Computed values

At the AM05 level, NaAgO2 (space group #15) shows an ε∞ (isotropic average) of 4.875 and a directionally averaged long-wavelength refractive index of 2.208.